First-principles data

Within PBE, the hafnium zirconium sulfide Hf2ZrS3 (R32) is found to have an energy relative to the composition-weighted average of HfS and ZrS in their P-6m2 forms of 0.731 meV per atom.